With DFT-PBEsol, we obtain for 3C-CSi (F-43m) an E − E(P3m1) of 1.22 meV atom⁻¹.
Calculations on a free-standing 2D crystal of AlCuI4 (under an in-plane biaxial strain of +1%) with PBE+D3(BJ) yield a conduction-band effective mass of 0.62 m0.
With vdW-DF-cx, we obtain for S2Se2TaW (P3m1) a DOS near EF (about ±0.2 eV) of 0.431 states/eV per atom.
Calculations on FeNi4Ag3O8 (C2/m) with PBE+U yield a ΔEf of -0.90 eV per atom.
With RPBE, we obtain for Ag2AsClTl2 (Pmn2_1) (-2% [001] uniaxial strain) a calculated band gap Eg of 0.00 eV.
Calculations on Mg3Pb3S4Se2 (Cm) with WC yield a volume per atom of 23.1 Å^3/atom.
With DFT-r2SCAN, we obtain for AgCoSi2 (Pmc2_1) (-2% (100) biaxial strain) a DOS near EF (about ±0.2 eV) of 0.333 states/eV per atom.
With DFT-PBE, we obtain for a sheet of H4MgCdO4 (+4% biaxial strain in its plane) an ionization potential of 4.35 eV.
With DFT-PBE, we obtain for Au3Rb3Sb2 (R-3m) (-2.25% [0001] uniaxial strain) a direction-averaged hole mass mh (harmonic mean) of 0.466 m0, a total energy per atom referenced to zero strain of 1.623 meV atom⁻¹ and a σ (uniaxial, tension positive) of -0.659 GPa.
With PBE+D3(BJ), we obtain for ordered H2Mg0.5Zn0.5O2 (C2/m) (same cell size and shape as H4MgCdO4) a calculated Eg^dir of 2.931 eV.
Calculations on LiNbS3 (R3c) (P = 16 GPa) with PET-OMAD-S (machine-learned potential) yield an enthalpy difference with respect to the R-3c structure of -129.7 meV atom⁻¹.
With rev-vdW-DF2, we obtain for ordered VMoS0.5Se3.5 (P3m1) a volume per atom of 19.9 Å^3/atom.
With DFT-r2SCAN, we obtain for GaIn2O6Sc (R3) (remark: doubtful) a direction-averaged hole mass mh (harmonic mean) of 1.647 m0.
Calculations on ordered Mg0.25Cd0.25Zn0.5Te (P3m1) with SevenNet-l3i5 (machine-learned potential) yield a volume per atom of 32.6 Å^3/atom.
With SevenNet-0 (machine-learned potential), we obtain for ordered Na0.5Li0.5NbSe3 (R32) a lowest q = 0 optical phonon frequency ν_opt (minus sign if imaginary) of -129.6 cm⁻¹.
With DFT-r2SCAN, we obtain for AlIn2N4Y (Ama2) a ΔEf of -0.84 eV per atom.